DFT results

| formula | symmetry | functional | result |
|---|---|---|---|
| Ba3SrB8O16 | P2 | r2SCAN+rVV10 | density 3.74 g/cm^3; decomposition energy ΔE_d (compound minus competing phases) 24 meV/atom; cohesive energy 6.66 eV per atom |
| T′-Sm2CuO4 | I4/mmm | r²SCAN | density 7.75 g/cm^3; decomposition energy ΔE_d (compound minus competing phases) -17 meV/atom |
| BaGaGe₅ | Cm | r²SCAN | density 5.39 g/cm^3; decomposition energy ΔE_d (compound minus competing phases) 119 meV/atom; cohesive energy 3.65 eV per atom; N(E_F) 0.28 per eV per atom |
| U₃Rh₃Sb₄ | I4̄3d | GGA-PBE | density 11.31 g/cm^3; decomposition energy ΔE_d (compound minus competing phases) -47 meV/atom; cohesive energy 5.20 eV per atom; N(E_F) 1.78 per eV per atom |
| Na₃SbSe₃ | Pm3̄m | r2SCAN+rVV10 | density 3.73 g/cm^3; decomposition energy ΔE_d (compound minus competing phases) 115 meV/atom; cohesive energy 2.92 eV per atom; N(E_F) 0.01 per eV per atom |
| CoNiSn | P6₃/mmc | r2SCAN+rVV10 | density 9.59 g/cm^3; decomposition energy ΔE_d (compound minus competing phases) 153 meV/atom; cohesive energy 4.46 eV per atom; N(E_F) 0.53 per eV per atom |
| Cr₈O₂₁ | P1̄ | r2SCAN+U | density 3.08 g/cm^3; decomposition energy ΔE_d (compound minus competing phases) 38 meV/atom |
| delafossite CuTaN₂ | - | r²SCAN | density 9.15 g/cm^3; decomposition energy ΔE_d (compound minus competing phases) 149 meV/atom; cohesive energy 6.06 eV per atom |